{"formula": "gas-phase ligand exchange ScCp2Cl + Zn(C2H5)2 → Sc(C2H5)Cp2 + Zn(C2H5)Cl", "xc": "collision-limit rate theory on r2SCAN-D4//ωB97X-D3(BJ)", "remark": "not checked against measurements; no saddle was found, and the real rate may be far lower", "upper limit to log₁₀ k at 100 °C (high-pressure limit, k in cm³ molecule⁻¹ s⁻¹)": -18.6, "upper limit to log₁₀ k at 200 °C (high-pressure limit, k in cm³ molecule⁻¹ s⁻¹)": -16.8, "upper limit to log₁₀ k at 300 °C (high-pressure limit, k in cm³ molecule⁻¹ s⁻¹)": -15.6, "upper limit to log₁₀ k at 400 °C (high-pressure limit, k in cm³ molecule⁻¹ s⁻¹)": -14.8}
{"formula": "protonolysis reaction Nb(NH2)3F2(g) + NH3(g) → Nb(NH2)4F(g) + HF(g)", "xc": "collision-limit rate theory on r2SCAN-D4//ωB97X-D3(BJ)", "remark": "the same calculation in ωB97M-V missed its lab check on rates; no saddle was found, and the real rate may be far lower", "upper limit to log₁₀ k at 100 °C (high-pressure limit, k in cm³ molecule⁻¹ s⁻¹)": -24.6, "upper limit to log₁₀ k at 200 °C (high-pressure limit, k in cm³ molecule⁻¹ s⁻¹)": -21.3, "upper limit to log₁₀ k at 300 °C (high-pressure limit, k in cm³ molecule⁻¹ s⁻¹)": -19.2, "upper limit to log₁₀ k at 400 °C (high-pressure limit, k in cm³ molecule⁻¹ s⁻¹)": -17.7}
{"formula": "gas-phase ligand exchange Zr(N(CH3)2)4 + Zn(C2H5)2 → Zr(N(CH3)2)3(C2H5) + Zn(N(CH3)2)(C2H5)", "xc": "collision-limit rate theory on PW6B95-D3(BJ)//ωB97X-D3(BJ)", "remark": "not checked against measurements; no saddle was found, and the real rate may be far lower", "upper limit to log₁₀ k at 100 °C (high-pressure limit, k in cm³ molecule⁻¹ s⁻¹)": -18.7, "upper limit to log₁₀ k at 200 °C (high-pressure limit, k in cm³ molecule⁻¹ s⁻¹)": -16.6, "upper limit to log₁₀ k at 300 °C (high-pressure limit, k in cm³ molecule⁻¹ s⁻¹)": -15.1, "upper limit to log₁₀ k at 400 °C (high-pressure limit, k in cm³ molecule⁻¹ s⁻¹)": -14.1}
{"formula": "gas-phase ligand-exchange reaction GaH(C2H5)2 + AlH3 → GaH2(C2H5) + AlH2(C2H5)", "xc": "collision-limit rate theory on ωB97M-V//ωB97X-D3(BJ)", "remark": "not checked against measurements; no saddle was found, and the real rate may be far lower", "upper limit to log₁₀ k at 100 °C (high-pressure limit, k in cm³ molecule⁻¹ s⁻¹)": -9.4, "upper limit to log₁₀ k at 200 °C (high-pressure limit, k in cm³ molecule⁻¹ s⁻¹)": -9.3, "upper limit to log₁₀ k at 300 °C (high-pressure limit, k in cm³ molecule⁻¹ s⁻¹)": -9.3, "upper limit to log₁₀ k at 400 °C (high-pressure limit, k in cm³ molecule⁻¹ s⁻¹)": -9.2}
{"formula": "gas-phase ligand-exchange reaction Ga(C2H5)2F + Zn(C2H5)2 → Ga(C2H5)3 + Zn(C2H5)F", "xc": "collision-limit rate theory on CCSD(T)//ωB97X-D3(BJ)", "remark": "not checked against measurements; no saddle was found, and the real rate may be far lower", "upper limit to log₁₀ k at 100 °C (high-pressure limit, k in cm³ molecule⁻¹ s⁻¹)": -12.2, "upper limit to log₁₀ k at 200 °C (high-pressure limit, k in cm³ molecule⁻¹ s⁻¹)": -11.7, "upper limit to log₁₀ k at 300 °C (high-pressure limit, k in cm³ molecule⁻¹ s⁻¹)": -11.4, "upper limit to log₁₀ k at 400 °C (high-pressure limit, k in cm³ molecule⁻¹ s⁻¹)": -11.1}
{"formula": "gas-phase protolysis Cu(hfac)(vtms) + H2O2 → Cu(vtms)(OOH) + Hhfac", "case": "Hhfac: hexafluoroacetylacetone (enol), hfac: hexafluoroacetylacetonate, vtms: vinyltrimethylsilane, SiC5H12", "xc": "collision-limit rate theory on ωB97M-V//ωB97X-D3(BJ)", "remark": "this method missed its lab check on rates; no saddle was found, and the real rate may be far lower", "upper limit to log₁₀ k at 100 °C (high-pressure limit, k in cm³ molecule⁻¹ s⁻¹)": -24.9, "upper limit to log₁₀ k at 200 °C (high-pressure limit, k in cm³ molecule⁻¹ s⁻¹)": -21.2, "upper limit to log₁₀ k at 300 °C (high-pressure limit, k in cm³ molecule⁻¹ s⁻¹)": -18.8, "upper limit to log₁₀ k at 400 °C (high-pressure limit, k in cm³ molecule⁻¹ s⁻¹)": -17.1}
{"formula": "gas-phase protolysis of the zirconium complex Zr(N(CH3)2)4 by HI to give Zr(N(CH3)2)3I + HN(CH3)2", "xc": "collision theory for hard spheres 5 Å across", "remark": "not checked against measurements; no saddle was found, and the real rate may be far lower", "upper limit to log₁₀ k at 100 °C (high-pressure limit, k in cm³ molecule⁻¹ s⁻¹)": -9.6, "upper limit to log₁₀ k at 200 °C (high-pressure limit, k in cm³ molecule⁻¹ s⁻¹)": -9.6, "upper limit to log₁₀ k at 300 °C (high-pressure limit, k in cm³ molecule⁻¹ s⁻¹)": -9.5, "upper limit to log₁₀ k at 400 °C (high-pressure limit, k in cm³ molecule⁻¹ s⁻¹)": -9.5}
{"formula": "the gas-phase ligand exchange Sc(Me-amd)Cp2 + AlCl3 → ScCp2Cl + Al(Me-amd)Cl2", "case": "Me-amd: N,N'-dimethylacetamidinate", "xc": "collision theory for hard spheres 5 Å across", "remark": "not checked against measurements; no saddle was found, and the real rate may be far lower", "upper limit to log₁₀ k at 100 °C (high-pressure limit, k in cm³ molecule⁻¹ s⁻¹)": -9.6, "upper limit to log₁₀ k at 200 °C (high-pressure limit, k in cm³ molecule⁻¹ s⁻¹)": -9.6, "upper limit to log₁₀ k at 300 °C (high-pressure limit, k in cm³ molecule⁻¹ s⁻¹)": -9.5, "upper limit to log₁₀ k at 400 °C (high-pressure limit, k in cm³ molecule⁻¹ s⁻¹)": -9.5}
{"formula": "the gas-phase protolysis ReCl5 + HCOOH → Re(HCOO)Cl4 + HCl", "xc": "collision-limit rate theory on PBE0-D3(BJ)//ωB97X-D3(BJ)", "remark": "the same calculation in ωB97M-V missed its lab check on rates; no saddle was found, and the real rate may be far lower; strong spin-orbit coupling is left out", "upper limit to log₁₀ k at 100 °C (high-pressure limit, k in cm³ molecule⁻¹ s⁻¹)": -12.1, "upper limit to log₁₀ k at 200 °C (high-pressure limit, k in cm³ molecule⁻¹ s⁻¹)": -11.7, "upper limit to log₁₀ k at 300 °C (high-pressure limit, k in cm³ molecule⁻¹ s⁻¹)": -11.5, "upper limit to log₁₀ k at 400 °C (high-pressure limit, k in cm³ molecule⁻¹ s⁻¹)": -11.3}
{"formula": "protonolysis reaction HfI4(g) + HCOOH(g) → Hf(HCOO)I3(g) + HI(g)", "xc": "collision-limit rate theory on PW6B95-D3(BJ)//ωB97X-D3(BJ)", "remark": "the same calculation in ωB97M-V missed its lab check on rates; no saddle was found, and the real rate may be far lower; a second search found a slower path, over a saddle", "upper limit to log₁₀ k at 100 °C (high-pressure limit, k in cm³ molecule⁻¹ s⁻¹)": -9.6, "upper limit to log₁₀ k at 200 °C (high-pressure limit, k in cm³ molecule⁻¹ s⁻¹)": -9.5, "upper limit to log₁₀ k at 300 °C (high-pressure limit, k in cm³ molecule⁻¹ s⁻¹)": -9.5, "upper limit to log₁₀ k at 400 °C (high-pressure limit, k in cm³ molecule⁻¹ s⁻¹)": -9.5}
{"formula": "gas-phase ligand-exchange reaction WBr5 + Al(C2H5)3 → W(C2H5)Br4 + Al(C2H5)2Br", "xc": "collision theory for hard spheres 5 Å across", "remark": "not checked against measurements; no saddle was found, and the real rate may be far lower", "upper limit to log₁₀ k at 100 °C (high-pressure limit, k in cm³ molecule⁻¹ s⁻¹)": -9.6, "upper limit to log₁₀ k at 200 °C (high-pressure limit, k in cm³ molecule⁻¹ s⁻¹)": -9.6, "upper limit to log₁₀ k at 300 °C (high-pressure limit, k in cm³ molecule⁻¹ s⁻¹)": -9.6, "upper limit to log₁₀ k at 400 °C (high-pressure limit, k in cm³ molecule⁻¹ s⁻¹)": -9.5}
{"formula": "gas-phase ligand exchange SnCl2 + SiH3N(CH3)2 → Sn(N(CH3)2)Cl + SiH3Cl", "xc": "collision-limit rate theory on PBE0-D3(BJ)//ωB97X-D3(BJ)", "remark": "not checked against measurements; no saddle was found, and the real rate may be far lower", "upper limit to log₁₀ k at 100 °C (high-pressure limit, k in cm³ molecule⁻¹ s⁻¹)": -14.7, "upper limit to log₁₀ k at 200 °C (high-pressure limit, k in cm³ molecule⁻¹ s⁻¹)": -13.7, "upper limit to log₁₀ k at 300 °C (high-pressure limit, k in cm³ molecule⁻¹ s⁻¹)": -13.1, "upper limit to log₁₀ k at 400 °C (high-pressure limit, k in cm³ molecule⁻¹ s⁻¹)": -12.6}
{"formula": "the gas-phase oxidative addition Ru(CO)4 + GeH4 → RuH(GeH3)(CO)4", "xc": "collision theory for hard spheres 5 Å across", "remark": "not checked against measurements; no saddle was found, and the real rate may be far lower; may be far slower at low pressure", "upper limit to log₁₀ k at 100 °C (high-pressure limit, k in cm³ molecule⁻¹ s⁻¹)": -9.5, "upper limit to log₁₀ k at 200 °C (high-pressure limit, k in cm³ molecule⁻¹ s⁻¹)": -9.5, "upper limit to log₁₀ k at 300 °C (high-pressure limit, k in cm³ molecule⁻¹ s⁻¹)": -9.4, "upper limit to log₁₀ k at 400 °C (high-pressure limit, k in cm³ molecule⁻¹ s⁻¹)": -9.4}
{"formula": "the gas-phase ligand exchange MnCp2 + AlH3 → MnHCp + AlH2Cp", "xc": "collision-limit rate theory on PW6B95-D3(BJ)//ωB97X-D3(BJ)", "remark": "not checked against measurements; no saddle was found, and the real rate may be far lower; a ground state's spin is unsure", "upper limit to log₁₀ k at 100 °C (high-pressure limit, k in cm³ molecule⁻¹ s⁻¹)": -11.9, "upper limit to log₁₀ k at 200 °C (high-pressure limit, k in cm³ molecule⁻¹ s⁻¹)": -11.0, "upper limit to log₁₀ k at 300 °C (high-pressure limit, k in cm³ molecule⁻¹ s⁻¹)": -10.4, "upper limit to log₁₀ k at 400 °C (high-pressure limit, k in cm³ molecule⁻¹ s⁻¹)": -10.0}
{"formula": "gas-phase ligand exchange SiH(N(CH3)2)3 + AlCl3 → SiHCl(N(CH3)2)2 + Al(N(CH3)2)Cl2", "xc": "collision-limit rate theory on PBE0-D3(BJ)//ωB97X-D3(BJ)", "remark": "not checked against measurements; no saddle was found, and the real rate may be far lower; the pair may be trapped as a complex; a second search found a slower path, over a saddle", "upper limit to log₁₀ k at 100 °C (high-pressure limit, k in cm³ molecule⁻¹ s⁻¹)": -9.9, "upper limit to log₁₀ k at 200 °C (high-pressure limit, k in cm³ molecule⁻¹ s⁻¹)": -9.8, "upper limit to log₁₀ k at 300 °C (high-pressure limit, k in cm³ molecule⁻¹ s⁻¹)": -9.7, "upper limit to log₁₀ k at 400 °C (high-pressure limit, k in cm³ molecule⁻¹ s⁻¹)": -9.6}
{"formula": "protonolysis reaction InCl3(g) + H2O2(g) → In(OOH)Cl2(g) + HCl(g)", "xc": "collision-limit rate theory on CCSD(T)//ωB97X-D3(BJ)", "remark": "the same calculation in ωB97M-V missed its lab check on rates; no saddle was found, and the real rate may be far lower", "upper limit to log₁₀ k at 100 °C (high-pressure limit, k in cm³ molecule⁻¹ s⁻¹)": -19.5, "upper limit to log₁₀ k at 200 °C (high-pressure limit, k in cm³ molecule⁻¹ s⁻¹)": -17.4, "upper limit to log₁₀ k at 300 °C (high-pressure limit, k in cm³ molecule⁻¹ s⁻¹)": -15.9, "upper limit to log₁₀ k at 400 °C (high-pressure limit, k in cm³ molecule⁻¹ s⁻¹)": -14.9}
{"formula": "the gas-phase ligand exchange Ga(CH3)3 + Al(N(CH3)2)3 → Ga(N(CH3)2)(CH3)2 + Al(N(CH3)2)2(CH3)", "xc": "collision-limit rate theory on ωB97M-V//ωB97X-D3(BJ)", "remark": "not checked against measurements; no saddle was found, and the real rate may be far lower; the pair may be trapped as a complex", "upper limit to log₁₀ k at 100 °C (high-pressure limit, k in cm³ molecule⁻¹ s⁻¹)": -10.8, "upper limit to log₁₀ k at 200 °C (high-pressure limit, k in cm³ molecule⁻¹ s⁻¹)": -10.3, "upper limit to log₁₀ k at 300 °C (high-pressure limit, k in cm³ molecule⁻¹ s⁻¹)": -10.1, "upper limit to log₁₀ k at 400 °C (high-pressure limit, k in cm³ molecule⁻¹ s⁻¹)": -9.9}